When CuInMg$_{2}$Se$_{4}$ (Cm) is calculated with r2SCAN+rVV10, the energy above hull (E$_{hull}$) is 45 meV per atom, the energy of cohesion is 3.61 eV atom⁻¹ and the ρ is 4.48 g/cm3. When AgAlSiTe$_{4}$ (I$\bar{4}$) is calculated with r2SCAN+rVV10, the Ag phonon band center is 81 cm^-1, the Al phonon band center is 274 cm^-1, the Si phonon band center is 319 cm^-1 and the Te phonon band center is 105 cm^-1. When B$_{2}$O$_{5}$Sr$_{2}$ (P2$_{1}$/c) is calculated with DFT (r2SCAN), the static dielectric constant ε$_{0}$ is 7.3. We ran HSE06 with spin–orbit coupling on free holes in As$_{2}$Cu$_{9}$S$_{12}$Sb (I$\bar{4}$2m) and found that its Seebeck coefficient at 900 K and a carrier concentration of 1e+18 cm⁻³ is 71 uV/K, its Seebeck coefficient at 900 K and a carrier concentration of 1e+19 cm⁻³ is 389 uV/K, its Seebeck coefficient at 900 K and a carrier concentration of 1e+20 cm⁻³ is 312 uV/K and its Seebeck coefficient at 900 K and a carrier concentration of 1e+21 cm⁻³ is 137 uV/K. When LuO$_{3}$Pr (Pnma) (at 300 K) is calculated with DFT (r2SCAN), the κ$_{L}$,a is 2.7 W/m·K, the κ$_{L}$ along b is 2.6 W/m·K and the lattice thermal conductivity along [001] is 2.4 W/m·K. When cubic Ca$_{3}$Cl$_{3}$P is calculated with r2SCAN+rVV10, the energy above hull (E$_{hull}$) is 0.0 meV per atom, the energy of cohesion is 4.38 eV atom⁻¹ and the ρ is 2.37 g/cm3. We ran DFT (r2SCAN) on As$_{2}$Sr$_{2}$Zn (Cmc2$_{1}$) (remark: signs depend on the cell's orientation) and found that its frequency-doubling coefficient d$_{33}$ is -37.2 pm/V, its frequency-doubling coefficient d$_{32}$ is 10.0 pm/V and its frequency-doubling coefficient d$_{31}$ is -8.42 pm/V. We ran r2SCAN+U on IrNiO$_{6}$Sb (P4$_{2}$nm) (at 600 K) and found that its κ$_{L}$,a is 12 W/m·K, its κ$_{L}$ along b is 12 W/m·K and its lattice thermal conductivity along [001] is 16 W/m·K. When colquiriite-type CaF$_{6}$LiNi is calculated with r2SCAN+U (remark: without LO-TO splitting), the highest-frequency Γ mode without LO–TO splitting is 581 cm^-1. When free holes in CaGeO$_{5}$Zr (P$\bar{1}$) is calculated with r2SCAN with spin–orbit coupling, the Seebeck coefficient at 900 K and a carrier concentration of 1e+18 cm⁻³ is 822 uV/K, the Seebeck coefficient at 900 K and a carrier concentration of 1e+19 cm⁻³ is 623 uV/K, the Seebeck coefficient at 900 K and a carrier concentration of 1e+20 cm⁻³ is 425 uV/K and the Seebeck coefficient at 900 K and a carrier concentration of 1e+21 cm⁻³ is 226 uV/K. When weberite-type O$_{7}$TaY$_{3}$ (C222$_{1}$) is calculated with DFT (r2SCAN), the largest linear electro-optic coefficient is 0.72 pm/V, the maximum electro-optic figure of merit n³r is 6.09 pm/V and the maximum n³r/ε with ε along the applied field is 0.26 pm/V. We ran HSE06 with spin–orbit coupling on free holes in Bi$_{2}$MgTe$_{4}$ (R$\bar{3}$m) and found that its peak thermoelectric power factor per relaxation time at room temperature for a thermopower magnitude of 100 μV/K or more is 2.5 ×10¹⁰ W/(m K² s) and its peak thermoelectric power factor per relaxation time at 600 K for a thermopower magnitude of 100 μV/K or more is 6.6 ×10¹⁰ W/(m K² s). We ran r2SCAN+rVV10 on Ba$_{2}$Ge$_{2}$Se$_{5}$ (Pnma) and found that its root-mean-square displacement of Ba along one axis at 298 K is 0.117 Å, its root-mean-square displacement of Ge along one axis at 298 K is 0.121 Å and its root-mean-square displacement of Se along one axis at 298 K is 0.120 Å. We ran DFT (r2SCAN) on As$_{2}$CuNaSe$_{4}$ (Fmm2) and found that its atomic volume is 22.6 Å3/atom. When Hf$_{3}$N$_{2}$O$_{3}$ (Cmcm) (at 300 K) is calculated with DFT (r2SCAN), the upper cut-off frequency enclosing 50% of the integrated spectral thermal conductivity κ(ω) is 59 cm^-1 and the upper cut-off frequency enclosing 90% of the integrated spectral thermal conductivity κ(ω) is 167 cm^-1. When CsNiF3 (R-3m) (at 300 K) is calculated with r2SCAN+U, the median MFP of heat-carrying phonons is 22 nm, the κ-weighted median phonon speed is 2.0 km/s and the median heat-carrier lifetime is 11 ps. When InSbSe$_{3}$ (Cmc2$_{1}$) is calculated with HSE06 with spin–orbit coupling, the intrinsic thermopower at room temperature with a scattering rate proportional to the density of states is -617 uV/K, the intrinsic thermopower at 600 K with a scattering rate proportional to the density of states is -353 uV/K and the intrinsic thermopower at 900 K with a scattering rate proportional to the density of states is -264 uV/K. When Al$_{3}$O$_{7}$P (R3m) is calculated with DFT (r2SCAN), the vibrational contribution to the free energy at 50 K is 98 meV per atom, the vibrational contribution to the free energy at 100 K is 97 meV per atom, the vibrational contribution to the free energy at 200 K is 93 meV per atom, the vibrational contribution to the free energy at 298 K is 83 meV per atom, the vibrational contribution to the free energy at 600 K is 22 meV per atom and the vibrational contribution to the free energy at 1000 K is -109 meV per atom. When electrons in Bi₃AlO₆ (bismuth aluminum oxide) (Cmc2₁) is calculated with r2SCAN with spin–orbit coupling, the Seebeck coefficient at room temperature and a carrier concentration of 1e+18 cm⁻³ is -622 uV/K, the Seebeck coefficient at room temperature and a carrier concentration of 1e+19 cm⁻³ is -424 uV/K, the Seebeck coefficient at room temperature and a carrier concentration of 1e+20 cm⁻³ is -230 uV/K and the Seebeck coefficient at room temperature and a carrier concentration of 1e+21 cm⁻³ is -58 uV/K. We ran r2SCAN+U on CaO$_{4}$V$_{2}$ (Fddd) and found that its ω$_{max}$ is 668 cm^-1, its phonon band centre is 367 cm^-1, its Debye temperature Θ$_{D}$ based on the mean phonon frequency ⟨ω⟩ is 704 K, its largest phonon band gap is 0 cm^-1, its zero-point energy is 68.2 meV per atom and its isochoric specific heat capacity (298 K) is 0.646 J g⁻¹ K⁻¹. When free carriers (electrons) in α-MoTe$_{2}$ is calculated with HSE06 with spin–orbit coupling, the Seebeck coefficient at 600 K and a carrier concentration of 1e+18 cm⁻³ is -677 uV/K, the Seebeck coefficient at 600 K and a carrier concentration of 1e+19 cm⁻³ is -479 uV/K, the Seebeck coefficient at 600 K and a carrier concentration of 1e+20 cm⁻³ is -286 uV/K and the Seebeck coefficient at 600 K and a carrier concentration of 1e+21 cm⁻³ is -120 uV/K. We ran r2SCAN+U on ZnMnIrO6 (P-31c) (remark: without LO-TO splitting) and found that its highest-frequency Γ mode without LO–TO splitting is 712 cm^-1. We ran hybrid DFT (HSE06) on O$_{7}$ReY$_{3}$ (C222$_{1}$) and found that its ion-clamped dielectric constant is 4.34, its RI is 2.08, its birefringence is 0.023, its reflectivity below the band gap is 0.123 and its electronic polarizability α$_{e}$ is 18.2 Å³ per formula unit. When ordered Ga$_{0.125}$Al$_{0.875}$N (Cm) is calculated with DFT (r2SCAN), the Ga phonon band center is 247 cm^-1, the Al phonon band center is 436 cm^-1 and the N phonon band center is 623 cm^-1.